According to r2SCAN with HSE06 band edges, substitutional Ho on the Ga site in Ga3AlN4 in No. 215 has an emission width at 300 K (electron capture at charge +1) of 0.46 eV.
At the r2SCAN with HSE06 band edges level, an Ag vacancy in Na4AgF5 in No. 71 (remark: further charges may be stable; Its formation energy is below zero at every Fermi level, so either the crystal takes up this defect in bulk, or a competing phase that would limit it isn't listed) shows a zero phonon line (electron capture at charge 0) of 1.72 eV, a relaxation energy (electron capture at charge 0) of 1.68 eV, a mean phonon energy (electron capture at charge 0) of 46 meV, a lower bound on the Huang Rhys factor (electron capture at charge 0) of 36.7 and a classical barrier to nonradiative capture (electron capture at charge 0) of 0.00 eV.
According to HSE, substitutional Si on the Hf site adjacent to a H interstitial defect in monoclinic hafnium dioxide has a binding energy (positive if they attract) (Fermi level at the host's own trapped hole's level) of 0.10 eV, a binding energy (positive if they attract) (Fermi level at mid-gap) of 0.70 eV and a binding energy (positive if they attract) (between neutral defects) of 1.58 eV.
According to r2SCAN with HSE06 band edges, Ge on Dy's site in Dy2O3 in Ia-3 (site 8a at 0 0 0) (remark: 4f levels left out) has a transition level above valence band (+1/-1) of 3.55 eV and a transition level below conduction band (+1/-1) of 1.93 eV.
According to r²SCAN, a neutral Al vacancy in GdAlO3 perovskite in Pnma (Al-rich) has a formation energy of 13.0 eV.
At the r²SCAN level, a (021)-oriented Ti4InN surface in No. 63 (terminated by Ti over TiN, Ti and TiN) shows a work function of 3.5 eV.
At the r²SCAN level, the (10-11) surface of FeTa3S6 in P6322 (ending in S over Ta, S, S, Ta, S, S, Ta, S and Fe and, on the other side, ending in S over Ta, S, S, Ta, S and Fe) shows a mean surface energy of 1.38 J/m² and a mean tensile surface stress averaged over directions of 0.3 N/m.
At the r2SCAN+rVV10 with HSE06 band edges level, a Te-on-Cd antisite defect in MgCdTe2 in No. 156 shows a unpaired electrons (charge +2) of 0.00, a unpaired electrons (charge +1) of 1, a unpaired electrons (charge 0) of 0.00, a unpaired electrons (charge -1) of 1 and a unpaired electrons (charge -2) of 0.00.